First-principles data

1. monoclinic Ba2ThPuO6 (space group C2/m): r2SCAN+U mean Bader basin volume (Ba) 24.5 Å³, mean Bader basin volume (Th) 17.8 Å³, mean Bader basin volume (Pu) 16.0 Å³, mean Bader basin volume (O) 15.5 Å³
2. orthorhombic AcTeBr (space group Pnma): DFT-HSE06 calculated least direct gap 1.73 eV, calculated band gap with spin-orbit coupling 1.46 eV, calculated least direct gap with spin-orbit coupling 1.46 eV